{"formula": "YAgCuSn", "sg": "F-43m", "xc": "DFT-r2SCAN", "optical reflectance for 589 nm light [%]": 59.89, "real refractive index (589 nm)": 3.311, "Im(ñ) at 589 nm": 3.799, "real refractive index (193 nm)": 1.161, "Im(ñ) at 193 nm": 2.140}
{"formula": "CrMo3C2N2", "sg": "P-6m2", "xc": "DFT-r2SCAN", "optical reflectance for 589 nm light [%]": 58.66, "real refractive index (589 nm)": 3.627, "real refractive index (193 nm)": 2.295}
{"formula": "Co2PdGeSi2", "sg": "P4/mmm", "xc": "MS-PBEl", "optical reflectance for 589 nm light [%]": 52.49, "real refractive index (589 nm)": 2.561, "Im(ñ) at 589 nm": 2.981, "real refractive index (193 nm)": 2.282, "Im(ñ) at 193 nm": 3.002}
{"formula": "CaCu2TiS4", "sg": "I222", "case": "pressure: 3 GPa", "xc": "DFT-r2SCAN", "optical reflectance for 589 nm light [%]": 30.11, "real refractive index (589 nm)": 3.057, "Im(ñ) at 589 nm": 1.018, "real refractive index (193 nm)": 1.636, "Im(ñ) at 193 nm": 1.570}
{"formula": "CaNiF6", "sg": "R-3", "xc": "DFT-r2SCAN", "remark": "doubtful: two programs disagree under PBEsol", "optical reflectance for 589 nm light [%]": 12.22, "real refractive index (589 nm)": 2.075}
{"formula": "Cu2PbAs2", "sg": "I-42d", "xc": "OFR2", "optical reflectance for 589 nm light [%]": 44.78, "real refractive index (589 nm)": 2.529, "Im(ñ) at 589 nm": 2.422, "real refractive index (193 nm)": 1.143, "Im(ñ) at 193 nm": 2.082}
{"formula": "Cu2SiSe3", "sg": "Cm", "case": "Cm-ordered, unlike-pair fraction 50%", "xc": "DFT-PBEsol", "remark": "doubtful: it relaxed to a cell whose proportions differ from the given one's by over 8%", "optical reflectance for 589 nm light [%]": 34.09, "real refractive index (589 nm)": 3.336, "Im(ñ) at 589 nm": 1.203, "real refractive index (193 nm)": 1.883, "Im(ñ) at 193 nm": 2.095}
{"formula": "Co2Al3", "sg": "I4/mmm", "xc": "DFT-r2SCAN", "optical reflectance for 589 nm light [%]": 46.05, "real refractive index (589 nm)": 3.620, "Im(ñ) at 589 nm": 2.345, "real refractive index (193 nm)": 1.446, "Im(ñ) at 193 nm": 2.681}
{"formula": "strontium peroxide", "sg": "Pnma", "case": "+1.6% (001) biaxial strain, out-of-plane dimension fixed", "xc": "TPSSh", "optical reflectance for 589 nm light [%]": 6.434, "real refractive index (589 nm)": 1.680, "Im(ñ) at 589 nm": 0.000, "real refractive index (193 nm)": 1.854, "Im(ñ) at 193 nm": 0.136}
{"formula": "Sr2CoTaO6", "sg": "Fm-3m", "xc": "DFT-r2SCAN", "remark": "doubtful: two programs disagree under PBEsol", "optical reflectance for 589 nm light [%]": 20.08, "Im(ñ) at 193 nm": 1.829}
{"formula": "Au2Ag2Ga", "sg": "P4/mbm", "xc": "TASK", "optical reflectance for 589 nm light [%]": 82.91, "real refractive index (589 nm)": 0.926, "Im(ñ) at 589 nm": 4.239, "real refractive index (193 nm)": 1.118, "Im(ñ) at 193 nm": 1.420}
{"formula": "gold", "sg": "Fm-3m", "case": "(111) biaxial strain, ε = +1.5%", "expt.": "unstrained Au (Fm-3m): refractive index 1.45 (at 400 nm)", "xc": "DFT-PBEsol", "remark": "doubtful: two programs disagree under PBEsol", "optical reflectance for 589 nm light [%]": 65.25, "real refractive index (589 nm)": 1.046, "Im(ñ) at 589 nm": 2.802, "real refractive index (193 nm)": 1.585}
{"formula": "Hf4Si2AsS", "sg": "P-6m2", "xc": "DFT-PBEsol", "optical reflectance for 589 nm light [%]": 46.67, "real refractive index (193 nm)": 1.578, "Im(ñ) at 193 nm": 2.290}
{"formula": "HfTa2Pt2S10", "sg": "C2/m", "case": "pressure: 4.5 GPa", "xc": "DFT-r2SCAN", "optical reflectance for 589 nm light [%]": 39.48, "real refractive index (589 nm)": 3.389, "Im(ñ) at 589 nm": 1.771, "real refractive index (193 nm)": 2.103, "Im(ñ) at 193 nm": 1.681}
{"formula": "MgTe", "sg": "P42/mnm", "case": "+1% uniaxial strain along [100]", "xc": "HSE06+BSE", "optical reflectance for 589 nm light [%]": 21.53, "real refractive index (589 nm)": 2.731}
{"formula": "Ta5AgIn4", "sg": "P4/mmm", "case": "pressure: 4 GPa", "xc": "DFT-PBEsol", "remark": "doubtful", "optical reflectance for 589 nm light [%]": 51.10, "real refractive index (589 nm)": 2.617, "Im(ñ) at 589 nm": 2.886}
{"formula": "WAs", "sg": "Pnma", "xc": "r2SCAN+rVV10", "optical reflectance for 589 nm light [%]": 51.66, "real refractive index (589 nm)": 3.594, "Im(ñ) at 589 nm": 2.939, "real refractive index (193 nm)": 2.431, "Im(ñ) at 193 nm": 2.719}
{"formula": "CoRu3Cu4", "sg": "P4mm", "xc": "DFT-PBEsol", "optical reflectance for 589 nm light [%]": 70.51, "real refractive index (589 nm)": 3.469, "real refractive index (193 nm)": 1.049}
{"formula": "Mg4NiPd2Ag", "sg": "R-3m", "xc": "DFT-PBEsol", "optical reflectance for 589 nm light [%]": 67.20, "real refractive index (589 nm)": 1.417, "Im(ñ) at 589 nm": 3.383, "real refractive index (193 nm)": 1.022, "Im(ñ) at 193 nm": 1.316}
{"formula": "Ti4AgAl5", "sg": "P4/mmm", "xc": "DFT-r2SCAN", "optical reflectance for 589 nm light [%]": 51.42, "real refractive index (589 nm)": 3.118, "Im(ñ) at 589 nm": 2.952, "real refractive index (193 nm)": 1.561, "Im(ñ) at 193 nm": 2.611}
{"formula": "lutetium(III) oxide", "sg": "Cmcm", "case": "(010) biaxial strain, ε = -3%", "expt.": "unstrained Lu2O3 (C, Ia-3): refractive index 1.927 (at 589 nm)", "xc": "DFT-HSE06", "optical reflectance for 589 nm light [%]": 11.87, "real refractive index (589 nm)": 2.051, "Im(ñ) at 589 nm": 0.000, "real refractive index (193 nm)": 2.439, "Im(ñ) at 193 nm": 0.279}
{"formula": "Hg8S3Se4Te", "sg": "P4/mmm", "xc": "DFT-r2SCAN", "optical reflectance for 589 nm light [%]": 40.96, "real refractive index (589 nm)": 3.804, "Im(ñ) at 589 nm": 1.641, "real refractive index (193 nm)": 1.159, "Im(ñ) at 193 nm": 1.406}
{"formula": "Ba3ZnO4", "sg": "Amm2", "xc": "DFT-HSE06", "optical reflectance for 589 nm light [%]": 9.180, "real refractive index (589 nm)": 1.869, "Im(ñ) at 589 nm": 0.000, "real refractive index (193 nm)": 2.263, "Im(ñ) at 193 nm": 0.710}
{"formula": "CsInBiH", "sg": "P3m1", "case": "(0001) biaxial strain, ε = +1%", "xc": "DFT-HSE06", "optical reflectance for 589 nm light [%]": 25.68, "real refractive index (589 nm)": 2.955, "Im(ñ) at 589 nm": 0.512, "real refractive index (193 nm)": 1.248, "Im(ñ) at 193 nm": 1.658}